DFT results

We ran r²SCAN+rVV10 on La2CoGaO6 [R-3] and found that its E$_{form}$ is -2.84 eV/atom.